First-principles data

- CsI₄Tl [#14]: HSE06 calculated energy gap between occupied and unoccupied states 2.333 eV
- monoclinic In<sub>3</sub>Ga<sub>4</sub>P<sub>5</sub>As<sub>2</sub> [Cm], point defect Ga<sub>As</sub> (q = 0) (next to 4 Ga), 42-atom cell: HSE06 (remark: doubtful: the moment doesn't fit the electron count, so bands are partly filled on this k-mesh) calculated energy gap between occupied and unoccupied states 0.000 eV, total spin magnetic moment of the cell 1 Bohr magnetons, largest local spin magnetic moment μ<sub>spin</sub> 0.094 Bohr magnetons
- tetragonal In<sub>4</sub>BiTe<sub>2</sub> [I4<sub>1</sub>/amd], point defect Pb<sub>Bi</sub>, 1 in 4: r²SCAN calculated energy gap between occupied and unoccupied states 0.000 eV
- rhombohedral In<sub>4</sub>Ga<sub>3</sub>P<sub>2</sub>As<sub>5</sub> [R3m], point defect V<sub>As</sub> (q = 0) (site 4 of 5), 42-atom cell: SCAN+rVV10 (remark: doubtful: the moment doesn't fit the electron count, so bands are partly filled on this k-mesh) calculated energy gap between occupied and unoccupied states 0.000 eV
- orthorhombic LaPS [Pnma], point defect Si<sub>P</sub>, 1 in 8: HSE06 (remark: doubtful: a hybrid seldom loses a moment, so this one has probably kept a false state from its start) calculated energy gap between occupied and unoccupied states 0.000 eV, total spin magnetic moment of the cell 0.000 Bohr magnetons, largest local spin magnetic moment μ<sub>spin</sub> 0.000 Bohr magnetons
- orthorhombic In<sub>5</sub>GaSb<sub>6</sub> [Pmm2], point defect Te<sub>Sb</sub> (site 3 of 4), 1 in 12: SCAN+rVV10 calculated energy gap between occupied and unoccupied states 0.000 eV
- orthorhombic Ba<sub>2</sub>HgSbBi [Cmc2<sub>1</sub>]: PBEsol+D3 calculated energy gap between occupied and unoccupied states 0.042 eV
- CaScAuSe3 [P21/m], In substituting for Ca, 1 in 4: vdW-DF-cx calculated energy gap between occupied and unoccupied states 0.000 eV
- Pb2CoTeO6 [C2/m]: LDA calculated energy gap between occupied and unoccupied states 0.000 eV
- Ag₂CuPTe₄ [#82]: N12 calculated energy gap between occupied and unoccupied states 0.054 eV
- rhombohedral BaBiO<sub>3</sub> (barium bismuth oxide) [R3], point defect Se<sub>Bi</sub> (site 2 of 2), 1 in 8: HSE06 (remark: doubtful: two programs disagree under PBEsol) calculated energy gap between occupied and unoccupied states 1.088 eV, total spin magnetic moment of the cell 1 Bohr magnetons
- monoclinic InGa<sub>6</sub>As<sub>7</sub> [Cm], point defect Te<sub>As</sub> (site 5 of 7), 1 in 21: LDA calculated energy gap between occupied and unoccupied states 0.000 eV
- Si [Ia-3]: N12 calculated energy gap between occupied and unoccupied states 0.000 eV
- monoclinic Cd<sub>5</sub>ZnTe<sub>6</sub> [Pm], point defect Bi<sub>Te</sub> (site 5 of 6), 1 in 12: HSE06 calculated energy gap between occupied and unoccupied states 0.000 eV
- monoclinic Li<sub>4</sub>Sr<sub>3</sub>Si<sub>2</sub>N<sub>6</sub> [C2/m], point defect V<sub>Si</sub> (q = 0), 45-atom cell: DD-r²SCANH calculated energy gap between occupied and unoccupied states 0.000 eV, total spin magnetic moment of the cell 4 Bohr magnetons, largest local spin magnetic moment μ<sub>spin</sub> 0.776 Bohr magnetons
- monoclinic Sc<sub>2</sub>ZnSnN<sub>4</sub> [Pm], point defect V<sub>Sn</sub> (q = 0), 32-atom cell: HSE06 calculated energy gap between occupied and unoccupied states 0.771 eV, largest local spin magnetic moment μ<sub>spin</sub> 0.700 Bohr magnetons
- Cd6SSeTe4 [P3m1], P substituting for Te (site 3 of 4), 1 in 12: HSE06 calculated energy gap between occupied and unoccupied states 0.000 eV
- rhombohedral ordered In<sub>0.8</sub>Ga<sub>0.2</sub>N [R3m]: r²SCAN calculated energy gap between occupied and unoccupied states 0.068 eV
- triclinic Rb<sub>4</sub>CuSi<sub>2</sub>O<sub>7</sub> [P-1], point defect S<sub>O</sub> (site 3 of 4), 1 in 14: LDA calculated energy gap between occupied and unoccupied states 0.000 eV
- monoclinic MgPbSn<sub>2</sub>Te<sub>4</sub> [P2/m]: r²SCAN+rVV10 calculated energy gap between occupied and unoccupied states 0.067 eV
- ScGaAlN3 [P63mc], C substituting for N (next to 3 Al and 1 Sc), 1 in 18: HSE06 calculated energy gap between occupied and unoccupied states 2.062 eV, total spin magnetic moment of the cell 1 Bohr magnetons, largest local spin magnetic moment μ<sub>spin</sub> 0.522 Bohr magnetons
- trigonal ordered Mg<sub>0.5</sub>Zn<sub>0.5</sub>S<sub>0.75</sub>Te<sub>0.25</sub> [P3m1], point defect Zn<sub>i</sub> (q = 0), 32-atom cell: HSE06 calculated energy gap between occupied and unoccupied states 0.017 eV
- In5Ga3Sb8 [P1], Si substituting for Ga (site 3 of 3), 1 in 6: HSE06 calculated energy gap between occupied and unoccupied states 0.000 eV
- high-temperature Ru<sub>2</sub>Ge<sub>3</sub>, point defect Ag<sub>Ru</sub> (site 1 of 3), 12.5% Ag: HSE06 calculated energy gap between occupied and unoccupied states 0.000 eV
- rhombohedral Ag<sub>3</sub>NO<sub>3</sub>Se [R3c], point defect Bi<sub>Se</sub>, 1 in 4: HSE06 calculated energy gap between occupied and unoccupied states 0.000 eV, total spin magnetic moment of the cell 1 Bohr magnetons, largest local spin magnetic moment μ<sub>spin</sub> 0.192 Bohr magnetons
- monoclinic HCrO<sub>2</sub> [Pc], point defect Mn<sub>Cr</sub>, 1 in 12: r²SCAN calculated energy gap between occupied and unoccupied states 0.781 eV
- Ga5Al2N5P2 [P1], neutral Al vacancy (4-fold site), 28-atom cell: r²SCAN (remark: doubtful: the moment doesn't fit the electron count, so bands are partly filled on this k-mesh) calculated energy gap between occupied and unoccupied states 0.000 eV
- triclinic Mg<sub>4</sub>NiB<sub>15</sub> [P1], far pair: r²SCAN calculated energy gap between occupied and unoccupied states 0.000 eV
- monoclinic ordered Hf<sub>0.5</sub>Ti<sub>2.5</sub>N<sub>2</sub>O<sub>3</sub> [Cm], vanadium dopant on a titanium site (site 2 of 5), 1 in 15: GW (G₀W₀@r²SCAN) calculated energy gap between occupied and unoccupied states 1.366 eV
- Mn2CoAl [F-43m], Si substituting for Co, 1 in 8: HSE06 calculated energy gap between occupied and unoccupied states 0.000 eV, total spin magnetic moment of the cell 69 Bohr magnetons, largest local spin magnetic moment μ<sub>spin</sub> 3.947 Bohr magnetons
- rhombohedral CdZn<sub>6</sub>S<sub>7</sub> [R3m], point defect Bi<sub>Zn</sub> (site 2 of 6), 1 in 18: HSE06 calculated energy gap between occupied and unoccupied states 1.251 eV, total spin magnetic moment of the cell 1 Bohr magnetons, largest local spin magnetic moment μ<sub>spin</sub> 0.367 Bohr magnetons
- triclinic SrHfV<sub>2</sub>O<sub>8</sub> [P-1], point defect Va<sub>O</sub> (q = 0) (site 2 of 3), 36-atom cell: HSE06 calculated energy gap between occupied and unoccupied states 2.522 eV